{"compound": "monoclinic Cd₅STe₄", "space_group": "Cm", "system": "neutral interstitial copper, 30-atom simulation cell, with respect to the elemental phases", "method": "LDA", "remark": "doubtful: it includes the strain energy of another functional's geometry", "energy of formation [eV]": 1.6}
{"compound": "TaNi6In", "space_group": "P4/mmm", "system": "neutral In-on-Ta antisite, 32-atom cell, from the pure elements", "method": "BEEF-vdW", "remark": "doubtful: it includes the strain energy of another functional's geometry", "energy of formation [eV]": 1.6}
{"compound": "Ca2RhPt3Sn4", "space_group": "P-4m2", "system": "neutral Rh-on-Pt antisite (4-fold site), 30-atom cell, from the pure elements", "method": "r²SCAN+SOC", "remark": "doubtful: it includes the strain energy of another functional's geometry", "energy of formation [eV]": 0.0}
{"compound": "tetragonal Ba₂MgAu₄Zn₃", "space_group": "P4̄m2", "system": "neutral zinc vacancy defect (4-fold site), 30-atom simulation cell, with respect to the elemental phases", "method": "HSE06", "remark": "doubtful: it includes the strain energy of another functional's geometry", "energy of formation [eV]": 0.8}
{"compound": "trigonal Hf₃Rh₂PdAl₃", "space_group": "P31m", "system": "neutral hafnium-on-aluminum antisite defect, 27-atom simulation cell, with respect to the elemental phases", "method": "PET-OMat-S (machine-learned potential)", "energy of formation [eV]": 1.3}
{"compound": "orthorhombic AlB₂PAs₂", "space_group": "Imm2", "system": "neutral boron-on-arsenic antisite defect, 30-atom simulation cell, with respect to the elemental phases", "method": "SCAN+rVV10", "remark": "doubtful: it includes the strain energy of another functional's geometry", "energy of formation [eV]": 3.0}
{"compound": "NbWMn4", "space_group": "F-43m", "system": "neutral W-on-Mn antisite, 24-atom cell, from the pure elements", "method": "r2SCAN", "energy of formation [eV]": 0.3}
{"compound": "monoclinic Pb₂Cd₂SnSe₅", "space_group": "C2/m", "system": "neutral cadmium vacancy defect, 30-atom simulation cell, with respect to the elemental phases", "method": "r²SCAN+rVV10", "energy of formation [eV]": 1.4}